Computed values

4H-silicon carbide, palladium at the carbon position, on the 2b site with 4 Si neighbours at a mean 1.88 Å, with the pure elements as reservoirs; DFT-HSE06 (remark: a hybrid suits this metal reservoir poorly; not checked against measurements); formation energy with Fermi level in mid gap 4.73 eV; most stable charge with Fermi level in mid gap 2 e; formation energy with Fermi level at valence band top (charge +2) 1.59 eV; formation energy with Fermi level at valence band top (charge +1) 3.26 eV; formation energy with Fermi level at valence band top (charge 0) 5.39 eV; formation energy with Fermi level at valence band top (charge -1) 8.43 eV
the aqueous cleavage of the Ga-As bond of Ga(OH)2(H2O)-AsH2 (a cluster model of GaAs) by H3PO4, 6 further explicit waters, etchant at 1 mol/L, a path on which the metal first binds the new group; r2SCAN-D4/SMD//B3LYP-D4 (remark: this method missed its lab check; in ωB97M-V/SMD it lies below a neighboring minimum, so is no barrier from that side; the vibrations don't confirm a saddle; includes the metal's uptake of water; the metal may hold too few waters); Gibbs energy of the third transition state relative to the separated reactants (Ga-As breaks, 25 °C) -17.9 kJ/mol
an isolated pair of neutral Co and Se atoms, lowest electronic state found, head-on collision, by centre-of-mass energy; scalar-relativistic r2SCAN (remark: not checked against measurements; r2SCAN's free Co atom has a configuration that isn't the lowest in CCSD(T)); distance of closest approach (at 1 eV) 1.618 Å; distance of closest approach (at 3 eV) 1.556 Å; distance of closest approach (at 10 eV) 1.423 Å; distance of closest approach (at 30 eV) 1.235 Å; distance of closest approach (at 100 eV) 0.997 Å
monoclinic zirconia, lanthanum at the zirconium position, charge +2, spin 3/2, about C1 symmetry, nucleus: La with 7 O at 2.35 to 2.42 Å, part of the defect, 4.33 Å from the atom with the most spin; r2SCAN on HSE06 geometries (remark: a lower, rearranged state exists); net spin on the atom (in its Voronoi cell) 0.041 electrons
D022 niobium trialuminide (I4/mmm); rev-vdW-DF2; shortest Al-Al distance 2.716 Å; shortest Al-Nb distance 2.716 Å
surface reaction CH3NH2_ads → CH2NH2_ads + H_ads on IrAl(110), Al/Ir termination; rev-vdW-DF2 (remark: this method missed its lab check); activation barrier from the adsorbed reactant 0.87 eV; energy of the transition state relative to the gas-phase reactant -0.27 eV
HF2⁻-mediated Si–O bond scission in the SiO2 model cluster Si(OH)3-OSiH3 in water, 1 further explicit water, etchant at 1 mol/L, associative path; DLPNO-CCSD(T)/CBS//B3LYP-D4 plus ωB97M-V/SMD solvation (remark: this method missed its lab check; with so few waters the separated reactants lie too high, so the etchant seems too reactive); Gibbs energy barrier at 25 °C (largest rise from the reactants or any minimum reached first) 41.0 kJ/mol; log10 of the Eyring rate per bond in s⁻¹ (25 °C, 1 mol/L of etchant) 5.6
gas-phase reaction CH3CH(CH3)CHC(CH3)CH3 → CH3CHCHC(CH3)CH3 + CH3; rev-vdW-DF2//PBE0-D3(BJ); reaction enthalpy at 298 K 287.3 kJ/mol
amorphous InGaZnO4, In atom (bonded to 6 O; 3.71 Å from the defect) at interstitial H (charge +1; as a hydroxyl; nearest metals In at 2.5 Å, In at 2.7 Å, Ga at 2.7 Å, Ga at 2.9 Å and In at 3.1 Å); HSE06 on r2SCAN geometries (remark: such values missed their lab check, which had only other elements; a learned potential made the glass); quadrupole coupling C_Q of ¹¹⁵In 228 MHz
the gas-phase dissociation InMe2(GeH3) → InMe2 + GeH3; B2GP-PLYP-D3(BJ)//ωB97X-D3(BJ) (remark: not checked against measurements); bond dissociation energy at 0 K 2.67 eV
the product complex of the gas-phase abstraction WH2Cp2 + OH → WHCp2 + H2O, doublet; PW6B95-D3(BJ)//ωB97X-D3(BJ) (remark: not checked against measurements; strong spin-orbit coupling is left out); enthalpy at 298 K relative to the separated reactants -203.8 kJ/mol
gaseous SiH2(CF3), name: dihydrido(trifluoromethyl)silicon; binary-encounter-Bethe (BEB) theory on Hartree-Fock orbitals with an ωB97M-V threshold (remark: not checked against measurements); peak total electron-impact ionization cross section 7.68 Å²; electron energy at the peak of the ionization cross section 94 eV
single Cu adatom on W-substituted Ru(0001) (W in 1/4 of the top layer); r2SCAN+rVV10 (remark: not checked against measurements; the added element's arrangement is assumed); hopping diffusion barrier in the easiest direction 0.159 eV
amorphous SiO2 with 4.1 OH per nm², reaction [C11H19O2]* + HfCp(NMe2)3 → NMe2* + [C11H19O2]Hf(C5H5)(NMe2)2 (HfCp(NMe2)3 = (cyclopentadienyl)tris(dimethylamido)hafnium) at a full inhibitor layer of 2,2,6,6-tetramethyl-3,5-heptanedione (enol) (bound by Hthd + OH* → C11H19O2* + H2O; 1.4 per nm²), 1.45 nm² cell; r2SCAN+rVV10 (remark: not checked against measurements; from a constrained structure, not a true saddle; one patch of a glass that a learned potential made; the reference layer relaxed to a lower form; the slab has a lower form); transition-state energy (relative to the separated reactants) 3.33 eV; activation barrier (from the adsorbed state) 4.22 eV
transition state of the gas-phase reaction Ru(dmbd)(CO)2 + Si(OH)(NH2)3 → RuH(OSi(NH2)3)(dmbd)(CO)2, singlet path; second reactant: a molecular model of a silanol on nitride; surface modeled: silicon nitride; dmbd: 2,3-dimethylbutadiene; ωB97X-D3(BJ); magnitude of the imaginary frequency 1204 cm-1; total Hirshfeld charge on the first reactant's atoms 0.25 e
bare (110) face of tungsten, reaction HfCl4 → HfCl4* (between the inhibitors) at a full inhibitor layer of (dimethylamino)trimethylsilane (bound by SiMe3(NMe2) → SiC5H14N* + ½ H2; 2.0 per nm²), 1.48 nm² cell, gas at 10 Pa; transition-state theory on optB88-vdW//r2SCAN+rVV10 (remark: not checked against measurements; from a constrained structure, not a true saddle; the inhibitors move aside, over an unknown barrier; the top may be a constrained point on the way into the layer; with estimated vibrations); log10 of the net rate per site in s⁻¹, ignoring competing reactions (150 °C) -1.5; log10 of the net rate per site in s⁻¹, ignoring competing reactions (250 °C) -1.4; log10 of the net rate per site in s⁻¹, ignoring competing reactions (350 °C) -2.5
gas-phase reaction [V(NHMe)4]2 → 2 V(NHMe)4; a collision-limit estimate on r2SCAN-D4//PBE0-D3(BJ) (remark: not checked against measurements; a ground state's spin is unsure; at the collision or kT/h limit); log10 of an upper bound on the high-pressure rate constant in s⁻¹ (200 °C) 13.0
gas-phase reaction SiH2F2 → SiF2 + H2; transition-state theory on PBE0-D3(BJ) with Lindemann falloff (remark: the same calculation in ωB97M-V missed its lab check on main-group rates); log10 of the rate constant in s⁻¹ (300 °C, in 100 Pa of N2) -17.9
vacuum-separated HfO2 (-111) slab containing 2 cation layers and constructed from the monoclinic structure (space group P21/c), with 4 H2O taken up on each face per 44 Å² cell; HSE06 on r2SCAN+rVV10 geometries (remark: not checked against measurements; some molecules are loosely bound and turn easily; sensitive to the arrangement of H; the k-mesh can miss a band edge); electron affinity (from the bulk band edge, mean of both faces) 0.42 eV
normal Zn-O bond near the interface of a-HfO2 on a-InGaZn4O7, 1.9 Å into the amorphous InGaZn4O7 from interface 2, total charge 0, reaction: among the atoms of Zn-O + HF, a step that breaks Zn-O, Zn-F, O-Hf, Hf-O and O-H and forms Zn-F, O-Hf, O-H and Hf-O; r2SCAN+rVV10 (remark: one path at one site in one model; may include a change elsewhere in the stack; an end point may not be fully relaxed; not checked against measurements); reaction energy (final less initial state) 0.40 eV
gas-phase reaction HfF2Cl2 → HfF2Cl + Cl; r2SCAN-D4//PBE0-D3(BJ) (remark: not checked against measurements); bond dissociation enthalpy at 298 K 509.0 kJ/mol
zinc-blende indium phosphide (F-43m), aluminum interstitial; r2SCAN+rVV10 with HSE06 band edges (remark: a lower state may be missing; an unsure finite-size correction; such peaks were too low in GaN); emission peak if radiative (hole capture at charge +2) 0.55 eV
the reaction Al(CH3)3* → Al(CH3)2* + CH3* on Al-terminated γ-TiAl(110); RPBE//rev-vdW-DF2; activation barrier from the adsorbed reactant 0.02 eV; energy of the transition state relative to the gas-phase reactant -0.12 eV
H-covered Si(110), reaction SnH4(g) + H* → SnH3* + H2(g) (exchange with a surface group; the molecule's Sn atom gives one of its own H atoms to the leaving group, and takes the surface's) at a surface Si atom, 1.25 nm² cell; r2SCAN+rVV10 (remark: not checked against measurements); activation barrier (from the adsorbed state) 1.99 eV; transition-state energy (relative to the separated reactants) 1.81 eV; reverse barrier (from the adsorbed products) 2.27 eV; overall barrier (largest rise from any state to a later one, desorption included) 1.99 eV
Ge_Mo defect 3.1 Å beneath the Si-terminated surface of tetragonal MoSi2(112); r2SCAN+rVV10 on rescaled rev-vdW-DF2 geometries (remark: the same calculation in rev-vdW-DF2 missed its lab check on pure metals); substitution energy (Ge taken from solid Ge, Mo returned to solid Mo) 4.39 eV; segregation energy (from the like site 5.0 Å deep, negative if this site is favored) -0.67 eV
gaseous TaOF2⁺, singlet, cation of: difluorooxotantalum; ωB97X-D3(BJ); Ta-O distance 1.670 Å; Ta-F distance (center to ligand) 1.822 Å; F-Ta-F angle 110 degrees; F-Ta-O angle 106 degrees
one F atom replacing one O atom in amorphous Ga-Zn oxide (Ga:Zn atomic ratio 5:1), at an O site originally bonded to Ga at 1.90 Å, Ga at 1.92 Å, Zn at 2.01 Å, Zn at 2.12 Å; DFT-r2SCAN (remark: a learned potential made the glass; not checked against measurements; one site in one model); reaction energy of filling the O vacancy (negative if favourable) (from ½F2, charge 0 when empty and +1 when filled, Fermi level at the conduction band minimum) -4.28 eV; reaction energy of filling the O vacancy (negative if favourable) (from ½F2, charge +2 when empty and +1 when filled, Fermi level at the conduction band minimum) -5.37 eV
a-Al2O3 with an OH site density of 7.2 sites/nm², reaction C3H9Si* + H2 → C3H10Si + H* at a full inhibitor layer of (diethylamino)trimethylsilane (bound by SiMe3(NEt2) + H* → SiC3H9* + C4H11N; 2.7 per nm²), 1.11 nm² cell; r2SCAN+rVV10 (remark: one patch of a glass that a learned potential made; the slab has a lower form); Si-H distance at the transition state (a bond that the reaction forms) 1.79 Å; H-O distance at the transition state (a bond that the reaction forms) 1.07 Å; H-H distance at the transition state (a bond that the reaction breaks) 1.24 Å; Si-O distance at the transition state (a bond that the reaction breaks) 1.79 Å; lower bound on the transition state's imaginary frequency 757 cm-1
interstitial hydrogen in amorphous gallium zinc oxide (Ga:Zn = 1:5), 150-atom sample no. 2; DD-PBE0 + transition-state theory with r2SCAN prefactors (remark: a learned potential made the glass; the activation energy is too high, to judge by measurements); log10 of the defect's diffusivity in cm²/s (at 100 °C, Fermi level at the conduction band minimum, with trapping at charge -1) -23.0; log10 of the defect's diffusivity in cm²/s (at 200 °C, Fermi level at the conduction band minimum, with trapping at charge -1) -18.3; log10 of the defect's diffusivity in cm²/s (at 300 °C, Fermi level at the conduction band minimum, with trapping at charge -1) -15.3; log10 of the defect's diffusivity in cm²/s (at 400 °C, Fermi level at the conduction band minimum, with trapping at charge -1) -13.2
bare Pt(111), inhibitor layer of ethanol (bound by EtOH → C2H5O* + ½ H2), 1.67 nm² cell; optB88-vdW//r2SCAN+rVV10 (remark: r2SCAN+rVV10 missed its lab check on layers' densities and losses); reaction energy per added molecule (from 3.6 to 4.2 per nm²) -0.15 eV; reaction energy per added molecule (from 4.2 to 4.8 per nm²) 0.05 eV
third transition state in the aqueous cleavage of the Si-N bond of Si(NH2)3-N(SiH3)2 (a cluster model of silicon nitride) by water (helped by H2PO4⁻), 3 further explicit waters, etchant at 1 mol/L, associative path; at this point: H transfer; B3LYP-D4/C-PCM; Si-N distance (bond to the leaving group) 1.848 Å; magnitude of the imaginary frequency 983 cm-1
O vacancy near the amorphous HfO2/amorphous In3GaZn2O8 interface, 0.5 Å into the amorphous In3GaZn2O8 from interface 1, total charge 0, reaction: the O vacancy + H2 → 2 H on its cations; DFT-r2SCAN (remark: one path at one site in one model; only H's modes are counted; not checked against measurements); zero-point correction to the forward barrier (with hydrogen) -0.142 eV; zero-point correction to the forward barrier (with deuterium) -0.101 eV; zero-point correction to the reverse barrier (with hydrogen) -0.083 eV; zero-point correction to the reverse barrier (with deuterium) -0.058 eV; zero-point correction to the reaction energy (with hydrogen) -0.060 eV; zero-point correction to the reaction energy (with deuterium) -0.042 eV